Computed values

Crystal & Symmetry & Case & Theory & Remark & Suppression of the phonon thermal conductivity at 300 K [%] & Δ(1/κ) at 300 K [m K/kW] \\
\hline
cubic diamond (carbon) & - & substitutional Bi (Bi$_\text{C}$), defect charge +1, concentration 1e20 cm⁻³, carrier-phonon scattering not included & PBEsol (partly with r2SCAN force constants) + T-matrix and Boltzmann transport & the same calculation in r2SCAN missed its lab check on dopants that give free carriers; from a small supercell, whose images affect the defect strongly & 82 & 2.0 \\
3C-SiC & F-43m & Fe on C's site, charge +1, 1 unpaired electron, Fe relaxed off the site, like an interstitial beside a vacancy, no free-carrier scattering, 1e20 defects/cm³ & PBEsol (partly with r2SCAN force constants) + T-matrix and Boltzmann transport & the same calculation in r2SCAN missed its lab check on dopants that give free carriers; the defect's scattering is probably a little low; leaves out scattering by the defect's spin or reorientation; may not be converged in the phonon mesh; from a small supercell, whose images affect the defect strongly; rough, as it relaxed to another structure than r2SCAN's; that move may be an artifact of one k-point; sensitive to a small gap between the defect's levels & 69 & 4.5 \\
rhombohedral IGZO (ZnInGaO$_4$) & R3m, No. 160 & Sn at the Zn position (Sn$_\text{Zn}$), orientationally averaged, ordered configuration, 1×10²⁰ cm⁻³ defects in the +2 charge state, without scattering by free carriers & HSE06 (partly with r2SCAN force constants) + T-matrix and Boltzmann transport & the same calculation in r2SCAN missed its lab check on dopants that give free carriers; the defect's scattering is probably a little low; the real, disordered material conducts heat much less well; probably a little high, from the phonon mesh & 13 & 6.0 \\
gallium monoarsenide (GaAs) & - & B at an interstitial site (B$_\text{i}$), defect charge +1, concentration 1e20 cm⁻³, carrier-phonon scattering not included & PBEsol (partly with r2SCAN force constants) + T-matrix and Boltzmann transport & the same calculation in r2SCAN missed its lab check on dopants that give free carriers; the defect's scattering is probably a little low; from a small supercell, whose images affect the defect strongly & 48 & 25 \\
α-Ga2O3 & R-3c & Zn on Ga's site, charge -1, no free-carrier scattering, 1e20 defects/cm³, averaged over directions & PBEsol (partly with r2SCAN force constants) + T-matrix and Boltzmann transport & the same calculation in r2SCAN missed its lab check on dopants that give free carriers; the defect's scattering is probably a little low & 2.6 & 1.7 \\
indium monophosphide (InP) & - & Hf at the In position (Hf$_\text{In}$), defect charge +1, concentration 1e20 cm⁻³, carrier-phonon scattering not included & PBEsol (partly with r2SCAN force constants) + T-matrix and Boltzmann transport & the same calculation in r2SCAN missed its lab check on dopants that give free carriers; the defect's scattering is probably a little low & 54 & 23 \\
aluminium nitride (AlN) & - & Li at the Al position (Li$_\text{Al}$), charge q = 0, 2S = 2, n$_{def}$ = 1×10²⁰ cm⁻³, direction-averaged & PBEsol (partly with r2SCAN force constants) + T-matrix and Boltzmann transport & the same calculation in r2SCAN missed its lab check; leaves out scattering by the defect's spin or reorientation; the change in the bonds probably reaches beyond the atoms calculated; rough, as its electronic state depends on the k-points; sensitive to a small gap between the defect's levels & 59 & 4.6 \\
gallium mononitride (GaN) & - & Ca at the Ga position (Ca$_\text{Ga}$), -1 charge state, 1 × 10²⁰ defects per cm³, excluding scattering by free carriers, isotropic average & r2SCAN + T-matrix and Boltzmann transport & this method missed its lab check on dopants that give free carriers; the defect's scattering is probably a little low & 45 & 3.4 \\
elemental silicon (Si) & - & Au at an interstitial site (Au$_\text{i}$), defect charge +1, concentration 1e20 cm⁻³, carrier-phonon scattering not included & PBEsol (partly with r2SCAN force constants) + T-matrix and Boltzmann transport & the same calculation in r2SCAN missed its lab check on dopants that give free carriers; from a small supercell, whose images affect the defect strongly; rough, as an atom is too loosely held to be harmonic & 67 & 15 \\
cubic diindium trioxide & - & V_In, In site with C2 symmetry, charge state -3, free-carrier scattering neglected, defect concentration 1 × 10²⁰ cm⁻³ & r2SCAN + T-matrix and Boltzmann transport & this method missed its lab check on dopants that give free carriers; the defect's scattering is probably a little low; the change in the bonds probably reaches beyond the atoms calculated; a lower structure may have been missed; this charge state may not be the stable one & 25 & 24 \\
sapphire (aluminum(III) oxide) & - & Li at the Al position (Li$_\text{Al}$), -2 charge state, 1 × 10²⁰ defects per cm³, excluding scattering by free carriers, isotropic average & PBEsol (partly with r2SCAN force constants) + T-matrix and Boltzmann transport & the same calculation in r2SCAN missed its lab check on dopants that give free carriers; the defect's scattering is probably a little low & 11 & 3.2 \\
c-boron nitride & - & C at the N position (C$_\text{N}$), defect charge -1, concentration 1e20 cm⁻³, carrier-phonon scattering not included & r2SCAN + T-matrix and Boltzmann transport & this method missed its lab check on dopants that give free carriers; the defect's scattering is probably a little low & 2.0 & 0.024 \\
zinc-blende GaSb & F-43m & Si on Ga's site, charge +1, no free-carrier scattering, 1e20 defects/cm³ & HSE06 (partly with r2SCAN force constants) + T-matrix and Boltzmann transport & the same calculation in r2SCAN missed its lab check on dopants that give free carriers; the defect's scattering is probably a little low & 15 & 4.3 \\